Task: estimate the r2SCAN+rVV10 result for neutral V(I) in trigonal RuI3 [No. 162] (I-rich limit, 24-atom supercell) (remark: doubtful: it includes the strain energy of another functional's geometry).
Answer: formation enthalpy 2.34 eV

Q: What does r²SCAN give for a (11-20) film of Zr4GeC2As (about 8 Å thick, with titanium in place of the outermost zirconium) (remark: doubtful)?
A: The E_vac − E_F is 3.94 eV.

Task: estimate the PBEsol result for Nb substituting for Cr (site 2 of 2) in ScAgCr2O8 [I-4m2] (1 in 6).
Answer: total magnetic moment per cell 0.999 Bohr magnetons and largest single-site spin moment (m_max) 0.249 Bohr magnetons

Task: estimate the LDA result for orthorhombic Ni3Ag5 [No. 65].
Answer: electronic density of states near the Fermi level (within about 0.4 eV) 1.297 states/eV per atom, spin polarisation of the electronic states near the Fermi level -17.20 % and largest single-site spin moment (m_max) 0.211 Bohr magnetons

Task: estimate the HSE06 result for the (010) surface of Pb4SnS3Se2 [Imm2] (11.9 Å film).
Answer: calculated minimum direct energy gap 1.587 eV

Task: estimate the HSE06 result for tetragonal TiPtAu [No. 129].
Answer: calculated E_gap 0.00 eV

Task: estimate the r2SCAN+rVV10 result for monoclinic TiAu4 [No. 12].
Answer: electronic density of states near the Fermi level (within about 0.4 eV) 0.666 states/eV per atom

Q: What does HSE06 give for Ga substituting for Sn (site 1 of 3) in Sn3PtS4Se4 [P3m1] (1 in 9) (remark: doubtful: the k-mesh, or the interpolation on it, may be too coarse)?
A: The calculated widest gap in the density of states around E_F is 0.841 eV.

Q: What does r²SCAN give for neutral V(Co) in hexagonal FrCoF3 [No. 194] (calculated in a cell of 30 atoms)?
A: The total magnetic moment per cell is 17 Bohr magnetons and the largest single-site spin moment (m_max) is 2.910 Bohr magnetons.

Task: estimate the PBEsol result for CdHg2ZnS4 [I-42m] (remark: without LO-TO splitting).
Answer: highest-frequency Γ mode without LO–TO splitting 299 cm-1

Q: What does PBEsol give for Hg(Al) in MoSi2-type Au2Al (1 of 9 replaced)?
A: The ΔE_sub is 1.66 eV.

Task: estimate the PBEsol result for the (11-20) surface of InAlPSb [R3m] (6.3 Å film).
Answer: calculated E_gap 0.25 eV

Q: What does PET-OMat-S (machine-learned potential) give for monoclinic Na3HoCl6 (001) [No. 14] (thickness t = 20.1 Å)?
A: The surface energy is 0.15 J m-2.

Q: What does r²SCAN give for Ta(Mg) in orthorhombic MgSiO3 perovskite (1 of 8 replaced) (remark: doubtful: the moment doesn't fit the electron count, so bands are partly filled on this k-mesh)?
A: The total magnetic moment per cell is 1.516 Bohr magnetons and the largest single-site spin moment (m_max) is 0.971 Bohr magnetons.

Q: What does r²SCAN give for neutral Zr(Ga) in tetragonal ScZrRuGa [No. 99] (vs. pure elements, 32 atoms/cell)?
A: The formation enthalpy is 1.86 eV.

Task: estimate the MACE-MPA-0 (machine-learned potential) result for Co2CuAl2 [I4/mmm] (remark: doubtful: it relaxed to a cell whose proportions differ from the given one's by over 8%; without LO-TO splitting).
Answer: highest-frequency Γ mode without LO–TO splitting 294 cm-1